DFT results

Ti on Hf's site next to interstitial H in monoclinic HfO2 in P21/c (net spin 0 μB at charge +1 and 1 μB at charge 0, in a metastable form at charge +1) was studied in HISS + one-dimensional multiphonon theory with HSE06 coupling (remark: other routes probably dominate; such values missed their lab check badly, and real capture can be far faster), where its electron capture cross section by direct multiphonon emission at 300 K for the defect in charge state +1 equals 2.7e-20 cm².
P at the Si position (PSi) in zircon-type ZrSiO4 (spin magnetic moments of 1 and 0 μB in charge states -2 and -3, respectively, metastable in charge state -2) was studied in HSE06 + one-dimensional multiphonon theory (remark: it has rearranged away from the named sites; one charge is never the lowest (negative U); the repulsion is overstated; such values missed their lab check badly, and real capture can be far faster), where its electron capture cross section by direct multiphonon emission at 300 K for the defect in charge state -2 equals 4.6e-22 cm², its electron capture cross section by direct multiphonon emission at 150 K for the defect in charge state -2 equals 3.6e-24 cm², its electron capture cross section by direct multiphonon emission at 450 K for the defect in charge state -2 equals 4.3e-21 cm², its electron capture coefficient C_n at 300 K by direct multiphonon capture, initial charge state -2 equals 2.6e-15 cm³/s and its thermal activation energy of σ_n near 300 K, electron capture at q = -2 equals 0.16 eV.
The Al-O pair (AlSi–ON) in beta-Si3N4 in P6_3/m, No. 176 (3-fold Si-coordinated N site, mean distance 1.73 Å, total magnetic moment 0 μB for q = 0 and 1 μB for q = -1) was studied in DD-r²SCAN + one-dimensional multiphonon theory with HSE06 coupling (remark: one charge is never the lowest (negative U); one vibration describes it poorly; from an extrapolated curve; such values missed their lab check badly, and real capture can be far faster), where its electron capture cross section by direct multiphonon emission at 300 K for the defect in charge state 0 equals 7.7e-22 cm².
Within r²SCAN + one-dimensional multiphonon theory with HSE06 coupling, Zn on Si's site in 3C-SiC in F-43m (net spin 2 μB at charge 0 and 1 μB at charge -1) (remark: the carrier changes its orbital on the way; from an extrapolated curve; other routes probably dominate; such values missed their lab check badly, and real capture can be far faster) is found to have a σ_p (direct multiphonon, 300 K, q = -1) of 1.5e-15 cm².